Calculated properties

F at the Σ3 (111)[1-10] symmetric tilt grain boundary in fcc Rh, one solute atom per 0.75 nm² by RPBE (remark: only its sign in r2SCAN was checked against measurements) => ΔW_sep per solute atom (Rice-Wang), as-cleaved solute site, negative for embrittlement -2.64 eV
AlHBr2 adsorbed on the Al-terminated Al3Ta(110) surface by detailed balance with unit sticking on r2SCAN+rVV10//rev-vdW-DF2 (remark: the same calculation in rev-vdW-DF2 missed its lab check on binding energies) => log10 k_des (s⁻¹) at 200 °C -9.0, log10 k_des (s⁻¹) at 300 °C -4.5, log10 k_des (s⁻¹) at 400 °C -1.3
OH-terminated amorphous SiO2 (4.1 OH/nm²), reaction O-H* + O-AlCl2* → (O)2AlCl* + HCl (later ligand exchange; following O-H* + AlCl3 → O-AlCl2* + HCl; the grafted Al is bonded to one O and one OH of the surface), 1.45 nm² surface cell by HSE06-D3(BJ)//r2SCAN+rVV10 (remark: r2SCAN+rVV10 missed its lab check on barriers; one patch of a glass that a learned potential made; other bonds change too) => activation energy of the reverse reaction starting from the adsorbed products 0.38 eV, overall activation energy, largest rise from any state to a later one, with desorption included 1.88 eV
clean (110) surface of molybdenum, surface Mo atom (bonded to H and 10 Mo; level with the adsorbate-free surface's top heavy atom; one of 2 alike) beside the adsorbed product of the step SiH4 → SiH3* + H*, adsorption density 0.89 nm⁻² by r2SCAN ΔSCF on r2SCAN+rVV10 geometries (remark: its lab check passed, but had no case like this; the product may have lower forms) => Mo 3d5/2 core-level binding energy relative to E_F (calibrated against one experimental peak) 227.73 eV, XPS chemical shift of Mo 3d5/2 from the substrate component -0.17 eV, Mo 3d5/2 CLS in the initial-state approximation, relative to the substrate peak -0.03 eV, final-state term of ΔE_B(Mo 3d5/2) relative to the substrate peak -0.14 eV
gaseous Ti(NH2)2(NMe2)⁺, singlet, cation of: diamido(dimethylamido)titanium by ωB97X-D3(BJ) => vibrational zero-point energy 3.622 eV
amorphous In-Ga-Zn oxide (In:Ga:Zn = 2:1:1), In atom (bonded to 5 O and 1 H; to 6 O without the defect; 2.14 Å from the defect) at an O vacancy holding two H (charge 0; as two H on metals; the missing O was bonded to 3 In and 1 Zn; nearest metals In at 2.0 Å, In at 2.2 Å, In at 2.3 Å, Zn at 3.1 Å and Ga at 3.6 Å) by r2SCAN (remark: not checked against measurements; a learned potential made the glass; with the core hole its sign may differ) => ΔE_B(In 1s, initial state) with respect to the pristine-film In average 0.54 eV, In 1s binding energy shift in the initial-state approximation, relative to the same atom without the defect 0.39 eV
W_6/O-TiN(111) (full O layer on the next N sites), lowest-energy non-flat-lying structure by r2SCAN+rVV10 (remark: an idealized termination) => d_min(W-W) in the cluster 2.36 Å, d_min to surface O 2.00 Å, cluster charge by Bader (QTAIM) partitioning 3.03 e, net Hirshfeld spin moment of the cluster 0.0 Bohr magnetons, cluster/support interaction energy with the isolated cluster kept at its adsorbed geometry (positive for attraction) 9.80 eV
amorphous Ga-Zn oxide (Ga:Zn = 2:1), Ga atom (bonded to 4 O; 3.82 Å from the defect) at an O vacancy (charge 0; the missing O was bonded to 3 Ga; nearest metals Ga at 1.4 Å, Ga at 1.6 Å, Ga at 2.3 Å, Zn at 3.2 Å and Ga at 3.3 Å) by HSE06 on r2SCAN geometries (remark: such values missed their lab check; a learned potential made the glass) => ⁷¹Ga quadrupolar coupling constant C_Q 24.8 MHz
P2O5-SiO2 glass with an atomic ratio Si:P of 8:1 (model composition Si32P4O74), reaction Si-O + H2O → Si-OH + H-O of one molecule with one Si-O bond, for one representative 1.6 Å Si–O bond, attacked Si coordinated by 4 O, leaving O by 2 Si, Si–O–Si angle 161° by r2SCAN on r2SCAN+rVV10 geometries (remark: not checked against measurements; the glass is a bond-switching model) => relative energy ΔE of the reactant complex (free gas + empty glass = 0) -0.25 eV
bare platinum(111), reaction HfCpCl3 → C5H4Cl3Hf* + H* (by C-H scission; HfCpCl3 = trichloro(cyclopentadienyl)hafnium), 1.07 nm² supercell by RPBE//r2SCAN+rVV10 (remark: not checked against measurements; its electronic state is in doubt) => E(adsorbed products) − E(separated reactants), with the surface annealed 0.60 eV
anatase TiO2 with 1 Pb for Ti and 2 interstitial H in 8 formula units, lowest arrangement found, stress-free, space group P2, the ideal anatase cell's axes a ≤ b, single domain at 0 K and fixed strain by r2SCAN+rVV10 with PBEsol's Born charges and ε∞ (remark: this method missed its lab check) => lowest principal static k-value 27.6, middle eigenvalue of the static dielectric tensor 34.1, largest principal component of the total (electronic + ionic) static dielectric tensor 38.0
monoclinic (P21/c) Hf0.5Zr0.5O2 with Sn on 18.8% of the cation sites, stress-free, one quasi-random Hf13Zr13Sn6O64 cell by HSE06 (remark: not checked against measurements) => average high-frequency dielectric constant ε_∞ 4.34
freestanding ZrO2 membrane with (101) faces and 16 cation layers, derived from the polar oIII polymorph (Pca2_1), c as the polar axis, unpassivated, surface polarity assigned as cleaved by r2SCAN+rVV10 (remark: not checked against measurements; the film left that phase as it relaxed, and what it became depends on the search) => effective CN in cation plane 7, counted from the surface toward which the polarization points 6.7, effective CN in cation plane 8, counted from the surface toward which the polarization points 6.6, effective CN in cation plane 9, counted from the surface toward which the polarization points 6.6, effective CN in cation plane 10, counted from the surface toward which the polarization points 6.7, effective CN in cation plane 11, counted from the surface toward which the polarization points 6.5, effective CN in cation plane 12, counted from the surface toward which the polarization points 6.6
gas-phase reaction Zr(iBu)Cl3 → ZrHCl3 + Me2C=CH2 by PBE0-D3(BJ) (remark: not checked against measurements) => enthalpy of reaction at 298 K 135.8 kJ/mol, entropy of reaction, ΔS_rxn (T = 298 K, P = 1 bar) 170 J/(mol K)
gas-phase reaction Mg(guan)2 → Mg(guan) + guan, guan: N,N'-diisopropyl-2-dimethylamidoguanidinato by a collision-limit estimate on ωB97M(2)//PBE0-D3(BJ) (remark: not checked against measurements) => log10 of the upper limit to the high-pressure-limit rate constant (s⁻¹) at 200 °C -26.6, log10 of the upper limit to the high-pressure-limit rate constant (s⁻¹) at 300 °C -18.2, log10 of the upper limit to the high-pressure-limit rate constant (s⁻¹) at 400 °C -12.3
alpha-Al2O3 (space group No. 167), oxygen self-interstitial, charge -1, spin 1/2, about C2 symmetry, nucleus: Al with 6 O at 1.86 to 1.99 Å, 2.78 Å from the atom with the most spin, mean of 2 alike by DD-PBE0 on HSE06 geometries (remark: this charge is never the stable one; the isotropic part lacks core polarization) => isotropic component of the aluminum-27 hyperfine interaction -0.60 MHz, axial part b of the aluminum-27 hyperfine interaction (A∥ = A_iso + 2b) 0.55 MHz
12.5 cat.% Al + 6.25 cat.% Ti co-doped tetragonal Hf0.5Zr0.5O2 (P42/nmc) with compensating O vacancies on 3.12% of O sites, fully relaxed Hf13Zr13Al4Ti2O62 supercell, one special quasi-random structure by LDA (remark: the same calculation in r2SCAN+rVV10 missed its lab check; a more distorted form of the stress-free polar phase is lower) => energy difference from the polar Pca2_1 phase, E − E(Pca2_1) -47.6 meV per formula unit
wz-AlN with a cation-site La concentration of 16.7%, (0001) growth plane, 0% biaxial strain, one quasi-random Al40La8N48 simulation cell, free of domain walls by r2SCAN+rVV10 => clamped-ion piezoelectric stress constant e33 -0.64 C/m², ionic contribution to the piezoelectric coefficient e33 1.81 C/m², clamped-ion C33 400 GPa
gaseous Os(OH)2⁺, doublet, cation of: dihydroxoosmium by B2GP-PLYP-D3(BJ)//ωB97X-D3(BJ) (remark: a ground state's spin is unsure) => electronic energy of the quartet relative to the doublet 0.24 eV
Hf(NH)I(ads) → Hf(NH)(ads) + I(ads) on HfN(100) with mixed Hf/N termination by harmonic transition-state theory on RPBE//rev-vdW-DF2 (remark: the program warned about an electronic state; close to its periodic image, so may depend on the cell's size) => log10 of the forward rate constant in s⁻¹ at 200 °C 3.9, log10 of the forward rate constant in s⁻¹ at 300 °C 5.4, log10 of the forward rate constant in s⁻¹ at 400 °C 6.5, log10 of the reverse rate constant in s⁻¹ at 300 °C, per site at unit coverages 10.4
CW (space group No. 187), isolated [2-1-10] wire in vacuum, 1.21 nm in diameter,, modeled as a periodic W16C16 cell of 32 atoms by RPBE on rescaled r2SCAN geometries (remark: not checked against measurements) => E − E_bulk per atom at 0 K 0.817 eV per atom, effective surface energy γ_eff at 0 K (excess energy per nominal area) 3.73 J m⁻²
non-crystalline RuO2 skin on Ru(0001) carrying 3.8 OH groups per nm² (native oxide of ruthenium, modelled), reaction pyridine → C5H5N* (in which its C bonds to the surface's O), 1.57 nm² supercell, gas pressure 10 Pa by transition-state theory on r2SCAN+rVV10 (remark: this method missed its lab check on sticking probabilities; a higher saddle may lie on the way; includes a rearrangement of the surface; one patch of a glass that a learned potential made; the product can fall back, so it assumes a further step that takes 1 s; with estimated vibrations) => log10 of the net rate per site in s⁻¹ at 150 °C, ignoring competing reactions -16.7, log10 of the net rate per site in s⁻¹ at 250 °C, ignoring competing reactions -13.6, log10 of the net rate per site in s⁻¹ at 350 °C, ignoring competing reactions -12.0, log10 of the net rate per site in s⁻¹ at 450 °C, ignoring competing reactions -12.0
bare Cu(111), methoxo(methyl)bis(methylcyclopentadienyl)hafnium adsorbed on a full inhibitor layer of pyridine (bound by pyridine → C5H4N* + ½ H2; 4.7 per nm²), less one molecule per cell,, 1.48 nm² cell, gas at 10 Pa by transition-state theory on optB88-vdW//r2SCAN+rVV10 (remark: not checked against measurements; with estimated vibrations) => log10 of the equilibrium fractional coverage by the intact molecule at 250 °C, ignoring reactions -4.0
a-InGaZnO4 obtained at a quenching rate of 270 K ps⁻¹, O atom (bonded to 3 In and 1 Ga; 3.16 Å from the defect) at an O vacancy (charge +2; the missing O was bonded to 1 In, 1 Ga and 1 Zn; nearest metals Zn at 1.7 Å, In at 2.1 Å, Ga at 2.9 Å, Zn at 3.2 Å and Zn at 3.5 Å) by LAK on r2SCAN geometries (remark: such values missed their lab check; a learned potential made the glass; includes a lasting rearrangement of the glass) => ¹⁷O quadrupolar coupling constant C_Q 2.25 MHz
amorphous Si3N4 with 4.3×10¹⁴ cm⁻² NH2 and 4.3×10¹⁴ cm⁻² NH, B2H6 adsorbed, 1.16 nm² supercell by ωB97M-V//r2SCAN+rVV10 (remark: not checked against measurements; one patch of a glass that a learned potential made; the slab has a lower form) => adsorption energy for molecular (undissociated) adsorption, negative if favorable -0.43 eV
formation of W(OH)Cl5 from WOCl4 and HCl via gas-phase addition by CCSD(T)//ωB97X-D3(BJ) (remark: not checked against measurements) => ΔH_rxn at 298 K 52.4 kJ/mol
a-Si4O5N2, reaction Si-N + H2O → Si-OH + H-N of one molecule with one Si-N bond, at one 1.75 Å bond picked for a low transition state, with the attacked Si bonded to 2 O and 2 N, and the leaving N to 3 Si at angles of 115° and 129° to the bond, with the molecule beside it, before it reacts by r2SCAN+rVV10 (remark: a learned potential made the glass) => net atomic charge on the attacked Si (Bader) 3.19 e, net Bader charge on the departing N -2.30 e, Bader charge on the O atom of the molecule -1.32 e, transferred-H Bader charge 0.65 e
Pca2₁ Hf0.5Zr0.5O2 with 6.25% Y on cation sites, compensated by vacancies on 1.56% of O sites, -3% biaxial strain relative to the polar phase's (111) plane, lowest-energy orientation for this phase, one Hf15Zr15Y2O63 SQS cell by r2SCAN+rVV10 => effective coordination number of oxygen 3.4, average bond distance of O to its bonded neighbors 2.119 Å
gaseous Mo(C6H6)(CO)3, name: (benzene)tricarbonylmolybdenum by ωB97M-V//ωB97X-D3(BJ) => C 2p contribution to the orbital occupied by the extra electron at the optimized anion geometry 81 %, Mo 4d contribution to the orbital occupied by the extra electron at the optimized anion geometry 9 %, fraction of the relaxed anion's excess-electron orbital outside the occupied free-atom shells 5 %, rms radius of the added electron's orbital at the anion equilibrium geometry 2.2 Å
amorphous multicomponent oxide with In, Ga and Zn cations in a mole ratio of 10:1:1, O atom (neighbours Ga at 1.81 Å (which has 4 O), In at 2.18 Å (7 O), In at 2.21 Å (6 O), In at 2.63 Å (5 O); 2.59 Å from the defect) at interstitial H (charge -1; as H on metal; nearest metals In at 1.9 Å, In at 2.0 Å, Ga at 2.8 Å, Ga at 3.0 Å and In at 3.1 Å) by r2SCAN (remark: such values missed their lab check; a learned potential made the glass; usually not the lowest form at this charge) => ¹⁷O quadrupolar coupling constant C_Q 3.48 MHz, quadrupole asymmetry parameter η 0.45
Σ75 (7-51)[11-2] symmetric tilt grain boundary in CsCl-type RhAl by PBEsol (remark: not checked against measurements) => separation energy 2.98 J m⁻²
gaseous Co(CO)2(NO)(PH3)⁺, doublet, cation of: dicarbonyl(nitrosyl)(phosphine)cobalt by ωB97X-D3(BJ) => max. bond angle C-Co-N 114 °, minimum C-Co-P angle 101 °, max. bond angle C-Co-P 103 °, angle subtended at Co by N and P 134 °